Calculated properties

hexagonal close-packed titanium by PBE → unit-cell parameter a 2.937 Å, c-axis length 4.659 Å [measured: a = 2.95, c = 4.686 Å]
lanthanum aluminum germanide (No. 109), (110) surface, d_slab = 7.7 Å by LDA → E_vac − E_F 3.7 eV
La₂CuAl₇ (No. 99), silver substituting for copper, 1 in every 4 substituted by r2SCAN+rVV10 (remark: doubtful: it includes the strain energy of another functional's geometry) → energy of substitution 0.2 eV
InSbSe₃ (No. 160) by PET-MAD-S 1.6+D3(BJ) (machine-learned potential) → C44 11.20 GPa, Poisson's ratio ν_H in the Hill approximation 0.340
Al, (110) film, about 10 Å thick, with Co for the outermost Al by PBE → density of electronic states g(E) within roughly 0.2 eV on either side of the Fermi level 0.618 states/eV per atom
SnSi (No. 1) by PBEsol → mean atomic volume 24 Å^3/atom
Si₃GeN₄O₂ (No. 1) by PBE → density ρ 3.198 g/cc, mean nearest-neighbor separation 1.693 Å, unit-cell parameter a 5.296 Å, unit cell dimension b 5.318 Å, c-axis length 5.614 Å, avg. distance from Ge to its 4 NNs 1.818 Å
rutile titanium dioxide (No. 136), (100) surface, d_slab = 11.5 Å by MACE-MPA-0+D3(BJ) (machine-learned potential) → surface energy per unit area 1.0 J/m2 [measured: TiO2 (rutile, P42/mnm): mean surface energy 2.2 J/m² (calorimetry)]
Be₂YTaSi₂ (No. 164), (112̄0) surface, d_slab = 5.6 Å by PET-OMat-S (machine-learned potential) → surface energy per unit area 1.6 J/m2
SrAl₂Si₂ (No. 164), (112̄0) surface, d_slab = 6.3 Å by PBEsol → E_vac − E_F 3.8 eV
GaAl₂Sb₃ (No. 156), (112̄0) surface, d_slab = 8.7 Å by HSE06 → ionization potential (IP) 5.1 eV
NiSi₂P₃, slab cut parallel to the (010) plane, thickness ≈ 11 Å, indices referred to the ordered cell, Sb substituted for the outermost P by PBEsol → density of electronic states g(E) within roughly 0.2 eV on either side of the Fermi level 0.432 states/eV per atom
ReWMoO₉ (No. 10) by PBE (remark: doubtful: the cell and its end members may not have kept one structure) → alloy formation enthalpy from the Cmmm parent compounds W₂MoO₉ and Re₂MoO₉ -9.845 meV per atom
AlN (Fm-3m), (110) surface, 22.9 Å film by PBE+D4 (remark: doubtful: it includes the strain energy of another functional's geometry) → surface energy per unit area 3.7 J/m2
Ti₃VAl₂C₂ (No. 156), tantalum substituting for titanium (site 3 of 3), 1 in every 12 substituted by r2SCAN+rVV10 → energy of substitution 0.3 eV
SnSSe, fluorine substituting for sulfur in a sheet, doped with 14.3% fluorine by PBE+D3(BJ) (remark: doubtful) → E_vac − E_F 5.3 eV